{"compound": "PbI4 (lead iodide)", "space_group": "I-42m, #121", "method": "optB86b-vdW", "energy of formation [eV per atom]": -0.14}
{"compound": "Cu3Sn", "space_group": "Pnma", "experimental value": "Cu3Sn (orthorhombic Cu3Ti type, Pmmn): density 8.9 g/cm³", "method": "r2SCAN", "density [g/cm³]": 8.78, "energy above competing phases [meV/atom]": 72, "cohesive energy [eV/atom]": 3.65, "states at Fermi level [per eV per atom]": 0.24}
{"compound": "YMn2PN", "space_group": "Cmcm, #63", "method": "r2SCAN", "density [g/cm³]": 5.82, "energy above competing phases [meV/atom]": -5, "cohesive energy [eV/atom]": 4.87, "states at Fermi level [per eV per atom]": 0.41}
{"compound": "TlAuGe2Br4", "space_group": "I4/mcm", "method": "r²SCAN+rVV10", "energy of formation [eV per atom]": -0.42}
{"compound": "CuTe2I", "space_group": "P21/c", "method": "HSE06+D3", "net moment [μB per atom]": 0.00}
{"compound": "ZnAl2S4", "space_group": "Fd-3m", "method": "r²SCAN, with polar phonons by Feynman's polaron", "mass of the electrons' large polaron [mₑ]": 0.492}
{"compound": "intermetallic Rh3TlSn2", "space_group": "P6/mmm, #191", "method": "r2SCAN", "energy of formation [eV per atom]": -0.38}
{"compound": "Li2PtF6 (lithium platinum fluoride)", "space_group": "P-31m, #162", "method": "r2SCAN", "bulk modulus [GPa]": 66}
{"compound": "intermetallic ThAuAl", "space_group": "P-62m, #189", "method": "r2SCAN", "energy of formation [eV per atom]": -0.67}
{"compound": "CaY2Te3", "space_group": "C2/m", "method": "r²SCAN+rVV10", "density [g/cm³]": 5.61, "energy above competing phases [meV/atom]": 33, "cohesive energy [eV/atom]": 4.73, "states at Fermi level [per eV per atom]": 0.46}
{"compound": "Cs3PO4", "space_group": "Imm2, #44", "method": "r²SCAN, of the electrons alone, at long wavelengths", "refractive index": 1.646, "birefringence": 0.016}
{"compound": "HfRe2O9 (hafnium rhenium oxide)", "space_group": "P-4m2, #115", "method": "r2SCAN", "calculated band gap [eV]": 2.73}
{"compound": "α-HC(NH2)2SnI3", "space_group": "Amm2", "method": "HSE06 with spin-orbit coupling", "Rashba coefficient of the conduction edge in HSE06 [eV Å]": 1.41, "Rashba coefficient of the valence edge in HSE06 [eV Å]": 0.44, "overall share of the conduction edge's spins on one axis in HSE06 [%]": 72, "excess of the least direct gap over the band gap with spin-orbit coupling in HSE06 [eV]": 0.00, "overall share of the valence edge's spins on one axis in HSE06 [%]": 62, "valley splitting of the valence edge in HSE06 [meV]": 0.000}
{"compound": "PbGeTeO6", "space_group": "P312, #149", "method": "r2SCAN", "mean electron mass [electron masses]": 0.45}
{"compound": "TlGaAs2", "space_group": "I-42d", "method": "r²SCAN with spin-orbit coupling", "inversion energy by r2SCAN (negative if inverted) [eV]": -0.54}
{"compound": "ordered K0.5Li0.5F", "space_group": "Pnma, #62", "method": "r2SCAN", "volume [Å³ per atom]": 14.1}
{"compound": "Na5Li4Ta3S12", "space_group": "I-42m", "method": "r2SCAN", "remark": "without LO-TO splitting", "top optical phonon [cm⁻¹]": 443}
{"compound": "ordered Mg0.6Hg0.4", "space_group": "P4/mbm, #127", "method": "r2SCAN", "share of sunlight that a flat surface absorbs [%]": 17, "plasmonic quality −ε1/ε2 at 633 nm": 1.16, "reflectance at 633 nm [%]": 79, "transmittance of daylight through a film 10 nm thick [%]": 21}
{"compound": "Na3LuF6 (sodium lutetium fluoride)", "space_group": "Ia-3, #206", "method": "r2SCAN", "remark": "without LO-TO splitting", "top optical phonon [cm⁻¹]": 484}
{"compound": "L12 Pd3Au", "space_group": "Pm-3m", "method": "r2SCAN", "remark": "the magnetic order is undecided", "net moment [μB per atom]": 0.19}
{"compound": "Cs3AsO4", "space_group": "R3m, #160", "method": "r2SCAN", "net moment [μB per atom]": 0.00}
{"compound": "alpha-PbO2-type CaCl2", "method": "a symmetry test for polarity (on r²SCAN+rVV10's structure)", "ideal switching field [MV/cm]": 0.0}
{"compound": "Cs2Pb2Si3O9", "space_group": "R3, #146", "method": "r2SCAN", "net moment [μB per atom]": 0.00}
{"compound": "Rb3Ba4O (rubidium barium oxide)", "space_group": "P4/mmm, #123", "method": "r²SCAN+rVV10", "net moment [μB per atom]": 0.14}
{"compound": "KZnP", "space_group": "P63/mmc", "method": "r²SCAN+rVV10", "density [g/cm³]": 3.16, "energy above competing phases [meV/atom]": -103, "cohesive energy [eV/atom]": 2.63}
{"compound": "intermetallic LiPt2Zn", "space_group": "I4/mmm, #139", "method": "r2SCAN", "energy of formation [eV per atom]": -0.63}
{"compound": "CaPtGe (calcium platinum germanide)", "space_group": "Pnma, #62", "method": "r2SCAN", "density [g/cm³]": 8.69, "energy above competing phases [meV/atom]": -19, "cohesive energy [eV/atom]": 4.86, "states at Fermi level [per eV per atom]": 0.41}
{"compound": "orthorhombic SnSe", "space_group": "Pnma, #62", "experimental value": "hole mass 0.15 m_e (orthorhombic, distorted NaCl)", "method": "r2SCAN", "hole mass in the heaviest direction [mₑ]": 0.70, "holes' distance to the next band at their edge [eV]": 0.41, "electrons' least distance to the next band, among the states near their edge [eV]": 0.59, "holes' least distance to the next band, among the states near their edge [eV]": 0.04, "mean hole mass within the layers in r2SCAN [mₑ]": 0.22}
{"compound": "CsPb2Ta3O10 (cesium lead tantalum oxide)", "space_group": "Amm2, #38", "method": "DD-r²SCANH with spin-orbit coupling", "calculated band gap [eV]": 4.33}
{"compound": "Cs2MoCl6 (cesium molybdenum chloride)", "space_group": "I4/mmm, #139", "method": "r²SCAN+rVV10", "density [g/cm³]": 3.61, "energy above competing phases [meV/atom]": -69, "cohesive energy [eV/atom]": 3.55}
{"compound": "LuOCl", "space_group": "P4/nmm", "method": "HSE06", "calculated least direct gap [eV]": 6.48}
{"compound": "Rb2HfI6 (rubidium hafnium iodide)", "space_group": "P21/c, #14", "method": "r²SCAN+rVV10", "mean electron mass [electron masses]": 1.69}